Calculated properties

Task: estimate the DD-PBE0 on HSE06 geometries result for the Nb–Sr complex (Nb_Hf–Sr_Hf) in monoclinic HfO2 (charge 0, spin 1/2, about C1 symmetry, nucleus: O with 2 Hf at 2.03 to 2.09 Å, 1 O at 2.08 Å and 1 Sr at 2.37 Å, with the most spin) (remark: this charge is never the stable one).
Answer: isotropic hyperfine parameter a for ¹⁷O -51.6 MHz, anisotropic part b of the ¹⁷O hyperfine interaction (A∥ = a_iso + 2b) -88.0 MHz, ¹⁷O CQ -8.71 MHz and integrated spin magnetization in the atom's Voronoi volume 0.538 electrons